[HISS] missing O atom with 2 F atoms added, near the boundary of amorphous SiO₂ on amorphous InGaZnO₄, 5.6 Å into the amorphous SiO2 from interface 1 (remark: one site in one model; the defect moves or rebonds away from this site; the same calculation in HSE06 missed its lab check): E(+2/+1) − EV, with EV of amorphous InGaZnO₄ = 0.55 eV